Within DFT-r2SCAN, La3YMg4 (P4/mmm) (remark: metallic, and in good metals electrons carry most of the heat) is found to have a Pugh's ratio B/G of 1.64, a longitudinal sound velocity vL of 4.00 km s⁻¹, a transverse acoustic velocity of 2.32 km s⁻¹, a mean acoustic wave velocity of 2.57 km s⁻¹, a Debye temperature θD of 245 K and a minimum phonon thermal conductivity of 0.49 W m⁻¹ K⁻¹. Within r2SCAN+U, Sr2ScWO6 (R-3) is found to have a VB1–VB2 splitting in the spin channel of the VBM of 2.49 eV.